{"formula": "Li2Ba2SbP", "sg": "P-6m2", "xc": "r2SCAN+rVV10", "me* (DOS) [m_0]": 1.2, "Nc at 300 K [per cm³]": 3.2e+19, "spacing of the two lowest CBs [eV]": 0.32, "hole effective mass [m_0]": 0.47, "density of states effective mass of holes [m_0]": 0.74, "valence-band effective DOS at 300 K [per cm³]": 1.6e+19}
{"formula": "Na2ZnPd2O6", "sg": "C2/m", "xc": "r²SCAN", "me* (DOS) [m_0]": 3.2, "Nc at 300 K [per cm³]": 1.5e+20, "spacing of the two lowest CBs [eV]": 0.36, "hole effective mass [m_0]": 4.1, "density of states effective mass of holes [m_0]": 7.4, "valence-band effective DOS at 300 K [per cm³]": 5.1e+20}
{"formula": "KCuMgS2", "sg": "P2/c", "xc": "r²SCAN", "me* (DOS) [m_0]": 0.92, "Nc at 300 K [per cm³]": 2.2e+19, "spacing of the two lowest CBs [eV]": 0.21, "hole effective mass [m_0]": 1.7, "density of states effective mass of holes [m_0]": 3.4, "valence-band effective DOS at 300 K [per cm³]": 1.6e+20}
{"formula": "Cu2TiS3", "sg": "Cc", "xc": "r²SCAN", "me* (DOS) [m_0]": 2.4, "Nc at 300 K [per cm³]": 9.5e+19, "spacing of the two lowest CBs [eV]": 0.31, "hole effective mass [m_0]": 1.3, "density of states effective mass of holes [m_0]": 2.1, "valence-band effective DOS at 300 K [per cm³]": 7.4e+19}
{"formula": "K2CeYSe4", "sg": "P2/m", "xc": "r2SCAN+rVV10", "me* (DOS) [m_0]": 1.3, "Nc at 300 K [per cm³]": 3.9e+19, "splitting between the lowest CB and the next like-spin CB [eV]": 0.00, "absolute energy difference between the majority- and minority-spin conduction band edges [eV]": 0.08, "density of states effective mass of holes [m_0]": 16, "valence-band effective DOS at 300 K [per cm³]": 1.5e+21}
{"formula": "Li2CuHgF6", "sg": "P21/c", "xc": "r²SCAN", "me* (DOS) [m_0]": 18, "Nc at 300 K [per cm³]": 2e+21, "splitting between the lowest CB and the next like-spin CB [eV]": 0.00, "hole effective mass [m_0]": 32, "density of states effective mass of holes [m_0]": 16, "valence-band effective DOS at 300 K [per cm³]": 1.6e+21}
{"formula": "C7H14Cl2O3", "sg": "Pmn21", "xc": "r2SCAN+rVV10", "me* (DOS) [m_0]": 6.9, "Nc at 300 K [per cm³]": 4.5e+20, "spacing of the two lowest CBs [eV]": 0.00, "hole effective mass [m_0]": 2.1, "density of states effective mass of holes [m_0]": 7.9, "valence-band effective DOS at 300 K [per cm³]": 5.6e+20}
{"formula": "Cs3Hg2NiF9", "sg": "P-3m1", "xc": "r2SCAN+U", "me* (DOS) [m_0]": 0.44, "Nc at 300 K [per cm³]": 7.4e+18, "splitting between the lowest CB and the next like-spin CB [eV]": 1.33, "hole effective mass [m_0]": 0.99, "density of states effective mass of holes [m_0]": 2.1, "valence-band effective DOS at 300 K [per cm³]": 7.9e+19}
{"formula": "Mg6ZrO8", "sg": "Fm-3m", "xc": "r²SCAN", "me* (DOS) [m_0]": 0.39, "Nc at 300 K [per cm³]": 6e+18, "spacing of the two lowest CBs [eV]": 0.25, "hole effective mass [m_0]": 2.6, "density of states effective mass of holes [m_0]": 16, "valence-band effective DOS at 300 K [per cm³]": 1.6e+21}
{"formula": "NaIrPbH6", "sg": "F-43m", "xc": "r²SCAN", "me* (DOS) [m_0]": 1.1, "Nc at 300 K [per cm³]": 2.7e+19, "spacing of the two lowest CBs [eV]": 2.95, "hole effective mass [m_0]": 1.8, "density of states effective mass of holes [m_0]": 7.6, "valence-band effective DOS at 300 K [per cm³]": 5.2e+20}
{"formula": "Mg6NiCrO8", "sg": "P4/mmm", "xc": "r2SCAN+U", "me* (DOS) [m_0]": 2.9, "Nc at 300 K [per cm³]": 1.3e+20, "splitting between the lowest CB and the next like-spin CB [eV]": 0.28, "hole effective mass [m_0]": 1.2, "density of states effective mass of holes [m_0]": 3.6, "valence-band effective DOS at 300 K [per cm³]": 1.7e+20}
{"formula": "C8H8N4O2", "sg": "P-1", "xc": "r2SCAN+rVV10", "me* (DOS) [m_0]": 7.2, "Nc at 300 K [per cm³]": 4.8e+20, "spacing of the two lowest CBs [eV]": 0.36, "hole effective mass [m_0]": 3.7, "density of states effective mass of holes [m_0]": 5.4, "valence-band effective DOS at 300 K [per cm³]": 3.1e+20}